DFT results

MgWN2 (space group P-6m2, hexagonal)
functional: DFT (r2SCAN)
enthalpy of formation: -1.03 eV/atom

Mg2HfZrO6 (space group R3)
functional: DFT (r2SCAN)
enthalpy of formation: -3.41 eV/atom

Si5O4N4 (space group Pmc21)
functional: DFT (r2SCAN)
enthalpy of formation: -2.10 eV/atom

LuHf2Ta4N8 (space group Cmcm, orthorhombic)
functional: DFT (r2SCAN)
enthalpy of formation: -1.49 eV/atom